First-principles data

| Crystal | System | Method | Remark | Core-level Si 2p binding-energy shift (relative to the same atom without the defect) [eV] | Initial-state part of the Si 2p shift (relative to the same atom without the defect) [eV] | Final-state (screening) part of the Si 2p shift (relative to the same atom without the defect) [eV] |
|---|---|---|---|---|---|---|
| SiO$_2$/Si$_{0.75}$Ge$_{0.25}$(110) system with the in-plane lattice parameter fixed to that of Si | Si atom (bonded to 3 Si at 2.33 to 2.35 Å; 0.0 Å from the defect's centre; 0.5 Å into the Si0.75Ge0.25 from the interface) at a Si dangling bond (backed by three Si, a centre of the Pb family) (charge -1; 0.5 Å into the Si0.75Ge0.25 from the interface) in a stack | PBEsol ΔSCF on HSE06 geometries | atoms' shifts narrowly missed their lab check; one small model of the interface; the frozen core made Si's shifts 12% too large in test molecules | -1.27 | -0.96 | -0.31 |